Calculated properties

r2SCAN meta-GGA gives LaRuGe2 [Pnma] a resistivity times mean free path along worst axis of 60.6 ×10⁻¹⁶ Ω m².
r2SCAN meta-GGA gives CaAgIn6 [P4/mmm] a resistivity times mean free path along worst axis of 20.3 ×10⁻¹⁶ Ω m².
r2SCAN meta-GGA gives Zn6Sb [P4/mmm] a resistivity times mean free path along worst axis of 9.65 ×10⁻¹⁶ Ω m².
r²SCAN+rVV10 predicts that In3Se4 [R-3m] has a resistivity times mean free path along worst axis of 277 ×10⁻¹⁶ Ω m².
r2SCAN meta-GGA gives CaHg4F12 [I4/mmm] a resistivity times mean free path along worst axis of 45.9 ×10⁻¹⁶ Ω m².
r2SCAN meta-GGA predicts that CaAg2Ga5 [Immm] has a resistivity times mean free path along worst axis of 20.0 ×10⁻¹⁶ Ω m².
r2SCAN meta-GGA gives Sr4Au9Al13 [P-6m2] a resistivity times mean free path along worst axis of 39.1 ×10⁻¹⁶ Ω m².
r2SCAN meta-GGA predicts that Y6PSe5 [C2/m] has a resistivity times mean free path along worst axis of 31.7 ×10⁻¹⁶ Ω m².
r2SCAN meta-GGA gives Ba7Ga(BO3)6 [R-3] a resistivity times mean free path along worst axis of 243 ×10⁻¹⁶ Ω m² and a spin polarisation of current of -100 %.
r2SCAN meta-GGA predicts that TiMoGaC [P6_3mc] has a resistivity times mean free path along worst axis of 26.6 ×10⁻¹⁶ Ω m².
r2SCAN meta-GGA gives Y2Ir2Al [C2/c] a resistivity times mean free path along worst axis of 44.2 ×10⁻¹⁶ Ω m².
r2SCAN meta-GGA gives CaY2Ag [P4mm] a resistivity times mean free path along worst axis of 93.5 ×10⁻¹⁶ Ω m² and a spin polarisation of current of -8 %.
r2SCAN meta-GGA predicts that ScNi5P [P4/mmm] has a resistivity times mean free path along worst axis of 29.1 ×10⁻¹⁶ Ω m².
r2SCAN meta-GGA gives TaNi3Zn2 [P4/mmm] a resistivity times mean free path along worst axis of 12.2 ×10⁻¹⁶ Ω m².
r2SCAN meta-GGA gives Ni5Zn2GeB2 [P4/mbm] a resistivity times mean free path along worst axis of 18.1 ×10⁻¹⁶ Ω m².
r2SCAN meta-GGA predicts that Nb5W4Al [P4/mmm] has a resistivity times mean free path along worst axis of 25.5 ×10⁻¹⁶ Ω m².